We ran r²SCAN+rVV10 on melt-quenched amorphous Hf–Si–Al–O–N (28.6 at.% Hf, 7.4 at.% Si, 2.7 at.% Al, 31.9 at.% O and 29.4 at.% N) (remark: a learned potential made the glass) and found that its average Born effective charge of Al is 2.87 e, its average Born effective charge of Hf is 4.76 e, its average Born effective charge of N is -3.02 e, its average Born effective charge of O is -2.53 e and its average Born effective charge of Si is 3.44 e.
We ran r²SCAN+rVV10 on melt-quenched amorphous Sn–Si–W–O (21.8 at.% Sn, 8.1 at.% Si, 2.6 at.% W and 67.5 at.% O) (remark: a learned potential made the glass) and found that its average Born effective charge of O is -1.95 e, its average Born effective charge of Si is 3.41 e, its average Born effective charge of Sn is 4.11 e and its average Born effective charge of W is 5.38 e.
When melt-quenched amorphous Zn–B–Ge–Si–O (16.1 at.% Zn, 9.7 at.% B, 7.3 at.% Ge, 7.3 at.% Si and 59.7 at.% O) is calculated with r²SCAN+rVV10 (remark: a learned potential made the glass), the average Born effective charge of B is 2.25 e, the average Born effective charge of Ge is 3.32 e, the average Born effective charge of O is -1.74 e, the average Born effective charge of Si is 3.26 e and the average Born effective charge of Zn is 2.12 e.
We ran r²SCAN+rVV10 on melt-quenched amorphous Sn–Zn–Ga–O (15.6 at.% Sn, 15.6 at.% Zn, 8.8 at.% Ga and 60 at.% O) (remark: a learned potential made the glass) and found that its average Born effective charge of Ga is 3.00 e, its average Born effective charge of O is -2.05 e, its average Born effective charge of Sn is 4.00 e and its average Born effective charge of Zn is 2.19 e.
When melt-quenched amorphous GeTeSe (atomic ratio Ge:Te:Se = 26:22:52) is calculated with r²SCAN+rVV10 (remark: a learned potential made the glass), the average Born effective charge of Ge is 2.35 e, the average Born effective charge of Se is -1.21 e and the average Born effective charge of Te is 0.09 e.
When melt-quenched amorphous Al–Si–Ti–O (22.2 at.% Al, 8.1 at.% Si, 6.7 at.% Ti and 63 at.% O) is calculated with r²SCAN+rVV10 (remark: a learned potential made the glass), the average Born effective charge of Al is 2.89 e, the average Born effective charge of O is -1.88 e, the average Born effective charge of Si is 3.32 e and the average Born effective charge of Ti is 4.20 e.
We ran r²SCAN+rVV10 on amorphous Hf79Ti12Zr9 oxide (remark: a learned potential made the glass) and found that its average Born effective charge of Hf is 5.10 e, its average Born effective charge of O is -2.55 e, its average Born effective charge of Ti is 4.82 e and its average Born effective charge of Zr is 5.21 e.
When melt-quenched amorphous Si–Ba–O (25.1 at.% Si, 12.4 at.% Ba and 62.5 at.% O) is calculated with r²SCAN+rVV10 (remark: a learned potential made the glass), the average Born effective charge of Ba is 2.62 e, the average Born effective charge of O is -1.79 e and the average Born effective charge of Si is 3.15 e.
When melt-quenched amorphous B–La–Si–O–N (24 at.% B, 15.8 at.% La, 3 at.% Si, 40 at.% O and 17.2 at.% N) is calculated with r²SCAN+rVV10 (remark: a learned potential made the glass), the average Born effective charge of B is 2.07 e, the average Born effective charge of La is 4.06 e, the average Born effective charge of N is -2.37 e, the average Born effective charge of O is -2.08 e and the average Born effective charge of Si is 3.30 e.
When melt-quenched amorphous La–Zr–O (31.7 at.% La, 6.9 at.% Zr and 61.4 at.% O) is calculated with r²SCAN+rVV10 (remark: a learned potential made the glass), the average Born effective charge of La is 4.10 e, the average Born effective charge of O is -2.67 e and the average Born effective charge of Zr is 4.87 e.
We ran r²SCAN+rVV10 on amorphous As5Se70Te25 (remark: a learned potential made the glass) and found that its average Born effective charge of As is 1.67 e, its average Born effective charge of Se is -0.44 e and its average Born effective charge of Te is 0.87 e.
When melt-quenched amorphous Hf–Zr–La–Y–O (19.4 at.% Hf, 6.9 at.% Zr, 6.6 at.% La, 1.7 at.% Y and 65.3 at.% O) is calculated with r²SCAN+rVV10 (remark: a learned potential made the glass), the average Born effective charge of Hf is 4.92 e, the average Born effective charge of La is 4.29 e, the average Born effective charge of O is -2.54 e, the average Born effective charge of Y is 3.93 e and the average Born effective charge of Zr is 5.03 e.